Computed values

Compound  Symmetry  Method  Remark  Result
LiBSe2  I-42d  HSE06  -  calculated lowest direct bandgap 2.83 eV; calculated band gap in the presence of spin-orbit coupling 2.79 eV
Gd2SiAt2  P-3m1  HSE06  -  calculated lowest direct bandgap 0.40 eV
Ba3BN3  P4/mmm  HSE06  -  calculated lowest direct bandgap 1.42 eV; calculated band gap in the presence of spin-orbit coupling 1.32 eV
Mg2CdZnS4  I-42m  GW (G0W0@r2SCAN)  -  calculated lowest direct bandgap 4.07 eV; quasiparticle weight at the valence band maximum 0.78; quasi-particle pole strength at the conduction band bottom 0.82; calculated band gap in the presence of spin-orbit coupling 4.04 eV; calculated minimum direct band gap with spin-orbit coupling 4.04 eV
CaLa2NpN4  Fmm2  HSE06  -  calculated lowest direct bandgap 1.33 eV
B2S2O9  C2  GW (G0W0@r2SCAN)  -  calculated lowest direct bandgap 11.22 eV; quasiparticle weight at the valence band maximum 0.82; quasi-particle pole strength at the conduction band bottom 0.86
RhSeBr  C2/m  HSE06  -  calculated lowest direct bandgap 1.77 eV; calculated band gap in the presence of spin-orbit coupling 1.72 eV
KLiV2O6  C2/c  HSE06  -  calculated lowest direct bandgap 4.63 eV; calculated band gap in the presence of spin-orbit coupling 4.57 eV
BaNi(PO4)2  P-3  HSE06  -  calculated lowest direct bandgap 2.77 eV; calculated band gap in the presence of spin-orbit coupling 2.74 eV
Cs2Pr2PaSe6  C2/m  HSE06  4f levels left out  calculated lowest direct bandgap 2.01 eV
Ge5As2Te8  P-3m1  HSE06  -  calculated lowest direct bandgap 0.35 eV; calculated band gap in the presence of spin-orbit coupling 0.10 eV; calculated minimum direct band gap with spin-orbit coupling 0.10 eV
Ir2Te3  R-3c  HSE06  -  calculated lowest direct bandgap 0.58 eV; calculated band gap in the presence of spin-orbit coupling 0.00 eV
Ag3IBr2  Imm2  HSE06  -  calculated lowest direct bandgap 2.37 eV; calculated band gap in the presence of spin-orbit coupling 2.21 eV; calculated minimum direct band gap with spin-orbit coupling 2.21 eV
AcAgOS  P4/nmm  HSE06  -  calculated lowest direct bandgap 2.19 eV; calculated band gap in the presence of spin-orbit coupling 2.12 eV; calculated minimum direct band gap with spin-orbit coupling 2.12 eV
TlIrF6  R-3  HSE06  -  calculated lowest direct bandgap 1.70 eV
Rb3Sr2NpTe6  C2/m  HSE06  -  calculated lowest direct bandgap 0.74 eV